{"formula": "monoclinic zirconium(IV) oxide", "case": "N_O-Ga_Zr", "xc": "DFT-HSE06", "transition level above valence band (+4/+3) [eV]": 0.88, "transition level below conduction band (+4/+3) [eV]": 4.33, "transition level above valence band (+3/+2) [eV]": 1.50, "transition level below conduction band (+3/+2) [eV]": 3.71, "transition level above valence band (+2/-2) [eV]": 2.40, "transition level below conduction band (+2/-2) [eV]": 2.81}
{"formula": "Ca2BiO6As", "sg": "Cmc21", "case": "H_i", "xc": "r2SCAN with HSE06 band edges", "transition level above valence band (+1/-1) [eV]": 2.95, "transition level below conduction band (+1/-1) [eV]": 1.58}